F⁻ formation from gaseous ReO3F by electron-induced ion-pair dissociation, leaving ReO3⁺ was studied in B2GP-PLYP-D3(BJ)//ωB97X-D3(BJ) (remark: not checked against measurements), where its thermochemical threshold energy at 0 K equals 12.38 eV.